With r²SCAN, we obtain for BeAlB [F-43m] a bulk modulus of 146 GPa.
Calculations on RbTiSe2 [R-3m] with r²SCAN+rVV10 yield a bulk modulus of 49 GPa.
With r²SCAN+U, we obtain for NiAu2GeO4 [P2/m] a bulk modulus of 174 GPa.
Calculations on ordered LiTa0.5Nb0.5O3 [R3] with r²SCAN yield a bulk modulus of 125 GPa.
Calculations on B32 LiCd with r²SCAN yield a bulk modulus of 39 GPa.
Calculations on Sc3Ni6Zn2 [Im-3m] with r²SCAN+rVV10 yield a bulk modulus of 129 GPa.
With r²SCAN+rVV10, we obtain for Ba3InAs3 [Cmce] a bulk modulus of 40 GPa.
With r²SCAN+rVV10, we obtain for K4HfTe4 [P42/nmc] a bulk modulus of 17 GPa.
Calculations on TbBiSe3 [R3m] with r²SCAN+rVV10 yield a bulk modulus of 35 GPa.
With r²SCAN, we obtain for Zr6N5 [C2/m] a bulk modulus of 226 GPa.
With r²SCAN, we obtain for Ta3Mo2Os [Cmmm] a bulk modulus of 264 GPa.
With r²SCAN+rVV10, we obtain for BaHgS2 [Pmc21] a bulk modulus of 42 GPa.
With r²SCAN, we obtain for Nb5Ge3 [I4/mcm] a bulk modulus of 193 GPa.
With r²SCAN, we obtain for Y3Ge4 [Cmcm] a bulk modulus of 80 GPa.
Calculations on BaInAlSe4 [P4/nbm] with r²SCAN+rVV10 yield a bulk modulus of 31 GPa.
With r²SCAN, we obtain for InSb2S4I [C2/m] a bulk modulus of 27 GPa.
Calculations on TlCaF3 [R3m] with r²SCAN yield a bulk modulus of 49 GPa.
Calculations on CsAgS3 [C2/c] with r²SCAN+rVV10 yield a bulk modulus of 22 GPa.
Calculations on VMo2O6 [P42/mnm] with r²SCAN yield a bulk modulus of 265 GPa.
Calculations on SrTa2Ir2 [I4/mmm] with r²SCAN yield a bulk modulus of 142 GPa.
With r²SCAN+rVV10, we obtain for Cu16Cd7NiSn8Te16S16 [Fmm2] a bulk modulus of 61 GPa.
Calculations on BaSBr [Immm] with r²SCAN yield a bulk modulus of 24 GPa.
Calculations on Hf3Zn3O [Fd-3m] with r²SCAN+rVV10 yield a bulk modulus of 148 GPa.
Calculations on 2H-SnS2 [P-3m1] with r²SCAN+rVV10 yield a bulk modulus of 36 GPa. Measurements on SnS2 (P-3m1) find a bulk modulus of 27.9 GPa.